Calculated properties

crystal  space group  method  shear modulus (Hill average) [GPa]  Young's modulus (Hill average) [GPa]  elastic constant C11 [GPa]  elastic constant C12 [GPa]  elastic constant C13 [GPa]  elastic constant C33 [GPa]
Al$_{6}$PtSi$_{2}$  #189  MACE-MPA-0 (machine-learned potential)  22.22  62.01  138.8  94.68  74.93  127.2